Computed values

Crystal & Space group & Theory & Calculated Eg,dir − Eg,fund (OT hybrid functional) [eV] \\
\hline
monoclinic ordered Mg0.5Cd0.5Te0.75Se0.25 & C2, monoclinic & an optimally tuned hybrid (PBE-based, with a spin-orbit correction) & 0.00 \\